| Compound | Space group | System | Functional | Remark | Result |
|---|---|---|---|---|---|
| Zn₄S₃Se | P3m1 | under 3 GPa | HSE06@PBE | - | calculated minimum direct band gap 2.902 eV |
| Al₂AsSb | R3m | under biaxial strain of -1% in the (112̄0) plane | CHGNet 0.3.0 (machine-learned potential) | - | minimum optical phonon frequency ω_min at the Γ point (imaginary modes negative) 29.91 cm⁻¹ |
| ThGa₂ | P6/mmm | under biaxial strain of +1.5% in the (0001) plane | DFT (r2SCAN) | doubtful | average electron speed at the Fermi level 4.503 10⁵ m/s |
| FeSbAs | Pmn2₁ | - | DFT-PBE | without LO-TO splitting | highest phonon wavenumber at q = 0 (without LO–TO splitting) 297 cm⁻¹ |
| SnGeSi₂O₈ | P1 | under biaxial strain of +1.2% in the (001) plane | DFT-PBEsol | doubtful | hole effective mass m_h* harmonically averaged over directions 3.362 m_0 |
| In2SeS | P-6m2 | - | PET-OMAD-S+D3(BJ) (machine-learned potential) | without LO-TO splitting | highest phonon wavenumber at q = 0 (without LO–TO splitting) 283 cm⁻¹ |
| Cs₂RbLaCl₆ | Fm3̄m | - | HSE03 | - | calculated band gap 5.9 eV |
| In₄AlP₄Bi | Cm | - | SevenNet-0 (machine-learned potential) | - | formation enthalpy -0.2 eV/atom |
| K₂Ag₂SeTe | P4mm | +2% biaxial (001) strain at constant perpendicular cell length | DFT-PBEsol | - | total energy per atom referenced to zero strain 3.183 meV/atom; mean in-plane stress σ_∥ (positive = tensile) 1.173 GPa |
| SnSiO₄ | I4̄m2 | - | DFT-PBEsol | - | static dielectric constant ε_0 22 |
| InBPSb | Pmm2 | - | DFT-PBE | - | V/N 22 Å^3/atom |
| AlRe₃ | Fm3̄m | - | PET-MAD-S 1.6 (machine-learned potential) | - | Voigt–Reuss–Hill shear modulus 60.35 GPa; Young's modulus E in the Hill approximation 169.1 GPa; elastic stiffness constant C11 316.5 GPa; elastic stiffness constant C12 269.1 GPa; elastic stiffness constant C44 110.6 GPa; Poisson's ratio (Voigt–Reuss–Hill average) 0.401 |
| Pb2ZrTiO6 | P4/mmm | - | DFT (r2SCAN) | doubtful | electron effective mass m* 0.80 m_0 |
| Fe6PtCo | P4/mmm | +3% biaxial strain in the (110) plane | MACE-MPA-0 (machine-learned potential) | - | total energy per atom referenced to zero strain 15.30 meV/atom; mean in-plane stress σ_∥ (positive = tensile) 6.649 GPa |
| BiFe₇O₁₂ | Cm | - | DFT (r2SCAN) | - | max. atomic spin moment m_s 4.060 Bohr magnetons |
| Sc₃InN₄ | R3̄m | - | DFT-PBE | - | volumetric mass density 5.328 g/cm^3; mean nearest-neighbor separation 2.270 Å; lattice parameter along the a axis 3.240 Å; c-axis lattice parameter 31.45 Å; average distance from the In site to its 6 nearest neighbors 2.331 Å |